Q: What does r2SCAN give for the 155Gd Mössbauer parameters of Gd3PdAl3Ge2 [No. 189]?
A: The Gd Mössbauer isomer shift with respect to a source in SmPd3 is 0.44 mm/s.

Q: What does r2SCAN give for the 155Gd Mössbauer parameters of GdSeF [No. 129]?
A: The Gd Mössbauer isomer shift with respect to a source in SmPd3 is 0.62 mm/s, the eQV_zz(Gd) is 2.76 mm/s, the electric field gradient Vzz at Gd is 6.27 ×10²¹ V/m² and the quadrupole asymmetry parameter for gadolinium is 0.00.

Task: estimate the r2SCAN result for the 155Gd Mössbauer parameters of cubic GdNiSb.
Answer: Gd Mössbauer isomer shift with respect to a source in SmPd3 0.42 mm/s, eQV_zz(Gd) -0.01 mm/s, electric field gradient Vzz at Gd -0.021 ×10²¹ V/m² and quadrupole asymmetry parameter for gadolinium 0.00

Q: What does r2SCAN give for the 155Gd Mössbauer parameters of GdRuGe [No. 62]?
A: The Gd Mössbauer isomer shift with respect to a source in SmPd3 is 0.33 mm/s, the eQV_zz(Gd) is 3.02 mm/s, the electric field gradient Vzz at Gd is 6.85 ×10²¹ V/m² and the quadrupole asymmetry parameter for gadolinium is 0.54.

Q: What does r2SCAN give for the 155Gd Mössbauer parameters of Sr2Pb2GdCu3O8 [No. 123]?
A: The Gd Mössbauer isomer shift with respect to a source in SmPd3 is 0.55 mm/s, the eQV_zz(Gd) is -3.17 mm/s, the electric field gradient Vzz at Gd is -7.21 ×10²¹ V/m² and the quadrupole asymmetry parameter for gadolinium is 0.00.

Q: What does r2SCAN give for the 155Gd Mössbauer spectrum of GdAg3P2S8 [C2/c]?
A: The Gd Mössbauer isomer shift with respect to a source in SmPd3 is 0.59 mm/s, the eQV_zz(Gd) is 4.07 mm/s, the electric field gradient Vzz at Gd is 9.25 ×10²¹ V/m² and the quadrupole asymmetry parameter for gadolinium is 0.68.

Task: estimate the r2SCAN+rVV10 result for the 155Gd Mössbauer spectrum of C6H10GdN3O11P2 [C2/c].
Answer: Gd Mössbauer isomer shift with respect to a source in SmPd3 0.60 mm/s, eQV_zz(Gd) 2.85 mm/s, electric field gradient Vzz at Gd 6.47 ×10²¹ V/m² and quadrupole asymmetry parameter for gadolinium 0.97

Q: What does r2SCAN give for the 155Gd Mössbauer parameters of GdTc4Ge2 [No. 65]?
A: The Gd Mössbauer isomer shift with respect to a source in SmPd3 is 0.58 mm/s, the eQV_zz(Gd) is -3.72 mm/s, the electric field gradient Vzz at Gd is -8.45 ×10²¹ V/m² and the quadrupole asymmetry parameter for gadolinium is 0.15.

Q: What does r2SCAN give for the 155Gd Mössbauer spectrum of GdNiBi [F-43m]?
A: The Gd Mössbauer isomer shift with respect to a source in SmPd3 is 0.44 mm/s, the eQV_zz(Gd) is -0.01 mm/s, the electric field gradient Vzz at Gd is -0.032 ×10²¹ V/m² and the quadrupole asymmetry parameter for gadolinium is 0.00.

Q: What does r2SCAN+rVV10 give for the 155Gd Mössbauer spectrum of PbGdCuSe3 [Cmcm]?
A: The Gd Mössbauer isomer shift with respect to a source in SmPd3 is 0.54 mm/s, the eQV_zz(Gd) is -1.05 mm/s, the electric field gradient Vzz at Gd is -2.39 ×10²¹ V/m² and the quadrupole asymmetry parameter for gadolinium is 0.85.

Q: What does r2SCAN give for the 155Gd Mössbauer parameters of KGdF4 [No. 62]?
A: The Gd Mössbauer isomer shift with respect to a source in SmPd3 is 0.62 mm/s, the eQV_zz(Gd) is -1.87 mm/s, the electric field gradient Vzz at Gd is -4.26 ×10²¹ V/m² and the quadrupole asymmetry parameter for gadolinium is 0.79.

Q: What does r2SCAN give for the 155Gd Mössbauer parameters of GdCuO2 [No. 166]?
A: The Gd Mössbauer isomer shift with respect to a source in SmPd3 is 0.54 mm/s, the eQV_zz(Gd) is 11.00 mm/s, the electric field gradient Vzz at Gd is 25.0 ×10²¹ V/m² and the quadrupole asymmetry parameter for gadolinium is 0.00.

Q: What does r2SCAN give for the 155Gd Mössbauer parameters of Ruddlesden–Popper Gd2Ti2O5S2?
A: The Gd Mössbauer isomer shift with respect to a source in SmPd3 is 0.58 mm/s, the eQV_zz(Gd) is 2.45 mm/s, the electric field gradient Vzz at Gd is 5.57 ×10²¹ V/m² and the quadrupole asymmetry parameter for gadolinium is 0.00.

Task: estimate the r2SCAN result for the 155Gd Mössbauer parameters of GdCoGa2 [No. 65].
Answer: Gd Mössbauer isomer shift with respect to a source in SmPd3 0.46 mm/s, eQV_zz(Gd) 3.62 mm/s, electric field gradient Vzz at Gd 8.21 ×10²¹ V/m² and quadrupole asymmetry parameter for gadolinium 0.20

Q: What does r2SCAN+rVV10 give for the 155Gd Mössbauer parameters of GdYZr2Sb2 [No. 107]?
A: The Gd Mössbauer isomer shift with respect to a source in SmPd3 is 0.53 mm/s, the eQV_zz(Gd) is -3.29 mm/s, the electric field gradient Vzz at Gd is -7.47 ×10²¹ V/m² and the quadrupole asymmetry parameter for gadolinium is 0.00.

Task: estimate the r2SCAN result for the 155Gd Mössbauer parameters of Gd3NiAlS7 [No. 173].
Answer: Gd Mössbauer isomer shift with respect to a source in SmPd3 0.57 mm/s, eQV_zz(Gd) -5.13 mm/s, electric field gradient Vzz at Gd -11.6 ×10²¹ V/m² and quadrupole asymmetry parameter for gadolinium 0.36